orthorhombic ordered TiGe1.5Si0.5 (space group No. 51) (at a temperature of 600 K) was studied in r2SCAN meta-GGA, where its frequency at which the normalised accumulated lattice thermal conductivity reaches 50% equals 89 cm⁻¹ and its frequency at which the normalised accumulated lattice thermal conductivity reaches 90% equals 195 cm⁻¹.

Within r2SCAN+rVV10, orthorhombic Cs2ZrSe3 (space group No. 63) (at a temperature of 300 K) is found to have a median group velocity vg of the heat carriers in the direction of maximum thermal conductivity of 1.8 km s⁻¹ and a median τph (heat carriers, highest-κ direction) of 1.3 ps.

Electrons in cubic RhAsSe (space group No. 198) was studied in HSE06 + spin-orbit coupling, where its 300 K Seebeck coefficient when doped to 1e+18 carriers per cubic centimeter equals -604 μV/K, its 300 K Seebeck coefficient when doped to 1e+19 carriers per cubic centimeter equals -409 μV/K, its 300 K Seebeck coefficient when doped to 1e+20 carriers per cubic centimeter equals -235 μV/K and its 300 K Seebeck coefficient when doped to 1e+21 carriers per cubic centimeter equals -108 μV/K.

monoclinic Sr3Pd2O6 (space group No. 15) was studied in r2SCAN meta-GGA, where its mean vibrational wavenumber of the Sr sublattice equals 142 cm⁻¹, its mean vibrational wavenumber of the Pd sublattice equals 230 cm⁻¹ and its mean vibrational wavenumber of the O sublattice equals 403 cm⁻¹.